{"compound": "monoclinic As2La4PTe", "space_group": "P2/m, #10", "method": "r²SCAN+rVV10", "elastic tensor component C11 [GPa]": 124, "elastic tensor component C12 [GPa]": 37.2, "elastic tensor component C13 [GPa]": 52.6, "elastic tensor component C22 [GPa]": 124, "elastic tensor component C23 [GPa]": 52.0, "elastic tensor component C33 [GPa]": 109}
{"compound": "Ba2In3Ge", "space_group": "Cm", "method": "r²SCAN", "elastic tensor component C11 [GPa]": 71.5, "elastic tensor component C12 [GPa]": 16.0, "elastic tensor component C13 [GPa]": 18.1, "elastic tensor component C22 [GPa]": 69.4, "elastic tensor component C23 [GPa]": 28.9, "elastic tensor component C33 [GPa]": 48.6}